Formula; Symmetry; Functional; G-modulus [GPa]; E-modulus [GPa]
HfTaB2; Amm2, orthorhombic; r²SCAN; 197; 467